First-principles data

## tetragonal Pt4AgAu4 (space group I4/mmm, no. 139)
r2SCAN results
electric field gradient V_zz at Pt: -1.27 ×10²¹ V/m²
EFG asymmetry (Pt): 0.28
electric field gradient V_zz at Au: -4.42 ×10²¹ V/m²
EFG asymmetry (Au): 0.34

## monoclinic La6RhIr2 (space group C2/c, no. 15)
r2SCAN results
electric field gradient V_zz at Ir: -5.83 ×10²¹ V/m²
EFG asymmetry (Ir): 0.29
absolute value of eQV_zz/h at the iridium nucleus: 115 MHz
highest zero-field quadrupole resonance frequency of the Ir nuclei: 58.3 MHz

## BaAuSn (space group Imm2)
r2SCAN results
electric field gradient V_zz at Au: 47.6 ×10²¹ V/m²
EFG asymmetry (Au): 0.12
absolute value of eQV_zz/h at the gold nucleus: 630 MHz
highest zero-field quadrupole resonance frequency of the Au nuclei: 316 MHz

## orthorhombic La2CuAu (space group Amm2, no. 38)
r2SCAN results
electric field gradient V_zz at Au: 24.7 ×10²¹ V/m²
EFG asymmetry (Au): 0.00